{"formula": "(110) facet of MgF2", "case": "reaction Mg* + 2 F* + 2 H(Me2amd)(g) → Mg vacancy + Mg(Me2amd)2(g) + 2 HF(g) (Me2amd = N,N'-dimethylacetamidinate) at a top Mg atom (originally bonded to 5 F), 1.58 nm² supercell", "xc": "HSE06-D3(BJ)//r2SCAN+rVV10", "remark": "r2SCAN+rVV10 missed its lab check on which materials etch", "overall reaction energy, normalized per atom removed [eV]": 6.03}